[PBEsol] Zr4GeC2As [P-6m2]: E_f = -0.99 eV atom⁻¹
[PBEsol] CrRu3 (11-20) surface [No. 187], t_film = 4.0 Å (remark: doubtful): density of states N(E) averaged over approximately EF ± 0.2 eV = 1.280 states/eV per atom
[PBEsol] Ba2AgAuAs2 [P-6m2], (11-20) surface, 4.5 Å film: VBM depth below vacuum = 3.31 eV
[PBEsol] SiBi3O7 [No. 20]: E_f = -1.57 eV atom⁻¹
[r2SCAN+SOC] BaAg2GaGe (100) surface [No. 129], t_film = 4.5 Å (remark: doubtful): density of states N(E) averaged over approximately EF ± 0.2 eV = 0.365 states/eV per atom
[r²SCAN] Sc5Sn2Sb [No. 140], neutral interstitial hydrogen atom (H_i), 32-atom supercell: density of states N(E) averaged over approximately EF ± 0.4 eV = 1.027 states/eV per atom
[PBEsol] LaPt2Au2 [Immm] (remark: doubtful: the cell and its end members may not have kept one structure): mixing enthalpy with respect to I4/mmm LaAu4 and I4/mmm LaPt4 = -23.20 meV atom⁻¹
[LDA] AuGaTe2 [No. 122]: cell volume per atom = 29.2 A^3/atom